Computed values

HSE gives a Nb substitutional on Si in 3C-SiC a nearest-neighbour Nb–C distance, charge state +1 of 2.01 Å and a Nb dopant offset from the lattice site at q = +1 of 0.01 Å.